Ir₃Zr deposited on a-ZrO₂ by r2SCAN (remark: a learned potential made the glass) → Φ_m,vac (separated metal slab) 3.841 eV, work per unit area to separate the interface without relaxation 3.227 J/m2
crystalline HfTiN2 on amorphous HfO2 with 7 O/nm² between them by r2SCAN (remark: a learned potential made the glass) → Φ_m,vac (separated metal slab) 5.439 eV
Ir₃La deposited on a-Al₂O₃ by r2SCAN (remark: a learned potential made the glass) → Φ_m,vac (separated metal slab) 2.514 eV, work per unit area to separate the interface without relaxation 2.009 J/m2
crystalline W₃ZrN₄ deposited on a-ZrO₂ by r2SCAN (remark: a learned potential made the glass) → Φ_m,vac (separated metal slab) 4.392 eV, work per unit area to separate the interface without relaxation 1.820 J/m2
crystalline Nb₃Ti deposited on a-Al₂O₃ by r2SCAN (remark: a learned potential made the glass) → Φ_m,vac (separated metal slab) 4.408 eV, work per unit area to separate the interface without relaxation 3.541 J/m2
Re₃Rh deposited on a-ZrO₂ by r2SCAN (remark: a learned potential made the glass) → Φ_m,vac (separated metal slab) 4.528 eV, work per unit area to separate the interface without relaxation 2.456 J/m2
crystalline HfZrN₂ deposited on a-HfSiO₄, with 2 O/nm² at the interface by r2SCAN (remark: a learned potential made the glass) → Φ_m,vac (separated metal slab) 4.381 eV, work per unit area to separate the interface without relaxation 2.984 J/m2
AlRh deposited on a-HfO₂ by r2SCAN (remark: a learned potential made the glass) → Φ_m,vac (separated metal slab) 4.268 eV, work per unit area to separate the interface without relaxation 1.949 J/m2
crystalline AuTa deposited on a-HfO₂, with 2 O/nm² at the interface by r2SCAN (remark: a learned potential made the glass) → Φ_m,vac (separated metal slab) 4.808 eV, work per unit area to separate the interface without relaxation 2.906 J/m2
largely disordered AuTl deposited on a-HfO₂, with 7 O/nm² at the interface by r2SCAN (remark: a learned potential made the glass) → Φ_m,vac (separated metal slab) 4.432 eV
crystalline Nb₃HfC₄ deposited on a-ZrO₂, with 4.5 O/nm² at the interface by r2SCAN (remark: a learned potential made the glass) → Φ_m,vac (separated metal slab) 5.138 eV
largely disordered Mg₃Re deposited on a-HfO₂, with 4.5 O/nm² at the interface by r2SCAN (remark: a learned potential made the glass) → Φ_m,vac (separated metal slab) 3.866 eV
crystalline V3Cu on amorphous HfO2 with 4.5 O/nm² between them by r2SCAN (remark: a learned potential made the glass) → Φ_m,vac (separated metal slab) 4.729 eV, work per unit area to separate the interface without relaxation 3.099 J/m2
largely disordered Pb₃Al deposited on a-ZrO₂ by r2SCAN (remark: a learned potential made the glass) → Φ_m,vac (separated metal slab) 3.951 eV, work per unit area to separate the interface without relaxation 0.756 J/m2
crystalline Ti on amorphous HfO2 by r2SCAN (remark: a learned potential made the glass) → Φ_m,vac (separated metal slab) 3.967 eV, work per unit area to separate the interface without relaxation 4.611 J/m2
crystalline IrRu deposited on a-ZrO₂, with 4.5 O/nm² at the interface by r2SCAN (remark: a learned potential made the glass) → Φ_m,vac (separated metal slab) 5.985 eV, work per unit area to separate the interface without relaxation 1.675 J/m2
crystalline IrNb deposited on a-Al₂O₃ by r2SCAN (remark: a learned potential made the glass) → Φ_m,vac (separated metal slab) 4.242 eV, work per unit area to separate the interface without relaxation 3.157 J/m2
Fe₃Y deposited on a-Al₂O₃ by r2SCAN (remark: a learned potential made the glass) → Φ_m,vac (separated metal slab) 2.999 eV, work per unit area to separate the interface without relaxation 2.774 J/m2
largely disordered PtZr on amorphous ZrO2 with 2 O/nm² between them by r2SCAN (remark: a learned potential made the glass) → Φ_m,vac (separated metal slab) 3.664 eV, work per unit area to separate the interface without relaxation 4.157 J/m2
crystalline PdRu deposited on a-ZrO₂ by r2SCAN (remark: a learned potential made the glass) → Φ_m,vac (separated metal slab) 5.040 eV, work per unit area to separate the interface without relaxation 1.453 J/m2
crystalline NiRu deposited on a-HfO₂, with 2 O/nm² at the interface by r2SCAN (remark: a learned potential made the glass) → Φ_m,vac (separated metal slab) 5.503 eV, work per unit area to separate the interface without relaxation 1.990 J/m2
largely disordered Sc₃Ti deposited on a-Al₂O₃, with 2 O/nm² at the interface by r2SCAN (remark: a learned potential made the glass) → Φ_m,vac (separated metal slab) 3.239 eV, work per unit area to separate the interface without relaxation 4.495 J/m2
largely disordered Tl₃Ru deposited on a-Al₂O₃ by r2SCAN (remark: a learned potential made the glass) → Φ_m,vac (separated metal slab) 3.681 eV, work per unit area to separate the interface without relaxation 0.497 J/m2
crystalline Nb₃AlN₄ deposited on a-HfO₂, with 4.5 O/nm² at the interface by r2SCAN (remark: a learned potential made the glass) → Φ_m,vac (separated metal slab) 5.766 eV
crystalline AgCu deposited on a-HfO₂ by r2SCAN (remark: a learned potential made the glass) → Φ_m,vac (separated metal slab) 4.350 eV, work per unit area to separate the interface without relaxation 0.724 J/m2
Ba₃Cr deposited on a-HfO₂ by r2SCAN (remark: a learned potential made the glass) → Φ_m,vac (separated metal slab) 2.428 eV
Ga3Hf on amorphous HfSiO4 by r2SCAN (remark: a learned potential made the glass) → Φ_m,vac (separated metal slab) 4.250 eV, work per unit area to separate the interface without relaxation 0.523 J/m2
largely disordered HfV deposited on a-HfO₂, with 4.5 O/nm² at the interface by r2SCAN (remark: a learned potential made the glass) → Φ_m,vac (separated metal slab) 3.798 eV
largely disordered Al on amorphous Al2O3 with 7 O/nm² between them by r2SCAN (remark: a learned potential made the glass) → Φ_m,vac (separated metal slab) 4.418 eV
largely disordered Pb₃Ni deposited on a-HfSiO₄, with 7 O/nm² at the interface by r2SCAN (remark: a learned potential made the glass) → Φ_m,vac (separated metal slab) 3.745 eV
Sn deposited on a-ZrO₂ by r2SCAN (remark: a learned potential made the glass) → Φ_m,vac (separated metal slab) 4.193 eV, work per unit area to separate the interface without relaxation 0.521 J/m2
crystalline NbZrC₂ deposited on a-HfO₂, with 4.5 O/nm² at the interface by r2SCAN (remark: a learned potential made the glass) → Φ_m,vac (separated metal slab) 4.692 eV